compound; symmetry; system; method; remark; result
Sc₂AsPO₆; #160; -; DFT-HSE06; -; bulk elastic modulus 95 GPa
VMoP2; P-3m1; (10-10) surface, 8.1 Å film; DFT-r2SCAN; -; "mean NN distance 2.343 Å; geometric slab thickness excluding atomic radii 7.362 Å; shortest interatomic distance 2.274 Å"
Cu₂CdSnS₃Se; #8; antimony atom occupying a tin lattice site (Sb_Sn), 1/4 substitution; DFT (LDA); doubtful: it includes the strain energy of another functional's geometry; ΔE_sub 1.26 eV
Sc2Rh4ZnAgB; I4mm; -; MACE-MPA-0 (machine-learned potential); -; "Voigt–Reuss–Hill shear modulus 43.52 GPa; VRH-averaged elastic modulus E 118.8 GPa; maximum zone-centre vibrational frequency of the computational cell 515.3 cm-1; energy of mixing ΔE_mix (reference states: Sc₂Rh₄Zn₂B and Sc₂Rh₄Ag₂B, both in space group I4/mmm) 3.594 meV/atom; VRH Poisson's ratio 0.365; speed of sound (longitudinal, polycrystalline) 4.906 km/s"